Simulation summary

Compound; Symmetry; Case; Method; Remark; Result
CaPb3; Pm-3m, no. 221; -3% (001) biaxial strain, out-of-plane dimension fixed; LDA; -; "E_strain 18.02 meV/atom; average in-plane stress (σxx + σyy)/2 (tensile > 0) -3.774 GPa"
GaBP2; P3m1, no. 156; under biaxial strain of -1.6% in the (11-20) plane; LDA; -; "E_strain 6.332 meV/atom; average in-plane stress (σxx + σyy)/2 (tensile > 0) -4.347 GPa"
Cd2ZnS2Te; P3m1, no. 156; ε_[1-100] = -0.75%, uniaxial; LDA; -; "E_strain 0.164 meV/atom; σ_uniaxial (tensile > 0) -0.336 GPa"
In6WO12; R-3, no. 148; under +3.6% shear between [1-100] and [0001]; PET-OMAD-S (machine-learned potential); -; "E_strain 3.790 meV/atom; shear stress 2.728 GPa"
InN; P4_2/mnm, no. 136; under biaxial strain of -0.5% in the (001) plane; r²SCAN; -; "E_strain 0.533 meV/atom; average in-plane stress (σxx + σyy)/2 (tensile > 0) -0.860 GPa"
beta-CuCNS; P6_3mc, no. 186; uniaxial ε_[11-20] = -4.5%, ε⊥ = 0; CHGNet 0.3.0+D3(BJ) (machine-learned potential); -; "E_strain -7.613 meV/atom; σ_uniaxial (tensile > 0) 0.142 GPa"
paramontroseite VO2; Pnma, no. 62; ε_[001] = +2%, uniaxial; PET-OMat-S (machine-learned potential); doubtful: it relaxed to a cell whose proportions differ from the given one's by over 8%; "E_strain 1.088 meV/atom; σ_uniaxial (tensile > 0) 1.423 GPa"
Li2MgBr4; Cmmm, no. 65; uniaxial ε_[010] = +1.6%, ε⊥ = 0; LDA; -; "E_strain 0.696 meV/atom; σ_uniaxial (tensile > 0) 0.710 GPa"
Na3Ag3As2; R-3m; +3.6% uniaxial strain along [1-100], other dimensions held; PBEsol; -; "E_strain 4.972 meV/atom; σ_uniaxial (tensile > 0) 1.948 GPa"
In3GaPAs3; Cm, no. 8; under biaxial strain of -1% in the (001) plane; SevenNet-0 (machine-learned potential); -; "E_strain 1.333 meV/atom; average in-plane stress (σxx + σyy)/2 (tensile > 0) -0.783 GPa"
Ru2AgCu3; Amm2; +1.5% uniaxial strain along [001]; PET-OMat-S (machine-learned potential); -; "E_strain 1.133 meV/atom; σ_uniaxial (tensile > 0) 1.771 GPa"
BaAg2GeS3Se; P21; -2% biaxial strain in the (100) plane; PBEsol; -; "E_strain 3.754 meV/atom; average in-plane stress (σxx + σyy)/2 (tensile > 0) -1.206 GPa"
LiLu2NbO6; P2_1/c, no. 14; under biaxial strain of +0.8% in the (010) plane; r²SCAN; -; "E_strain 0.770 meV/atom; average in-plane stress (σxx + σyy)/2 (tensile > 0) 1.323 GPa"
Mn2MoN; R3m, no. 160; under biaxial strain of +2% in the (11-20) plane; CHGNet 0.3.0 (machine-learned potential); -; "E_strain 5.537 meV/atom; average in-plane stress (σxx + σyy)/2 (tensile > 0) 4.214 GPa"
Sn5Ge10Pb; P3m1, no. 156; +2% (0001) biaxial strain, out-of-plane dimension fixed; PET-OMat-S (machine-learned potential); -; "E_strain 7.525 meV/atom; average in-plane stress (σxx + σyy)/2 (tensile > 0) 1.988 GPa"
ordered Ni3Si0.5Ge0.5; P4/mmm, no. 123; ε_[100] = +2%, uniaxial; PET-OMat-S (machine-learned potential); -; "E_strain 2.671 meV/atom; σ_uniaxial (tensile > 0) 3.893 GPa"